δ-WN in P-6m2, No. 187 was studied in the RPA on two polymorphs (on r²SCAN's orbitals), where its energy above the other structure by the RPA equals 273 meV per atom.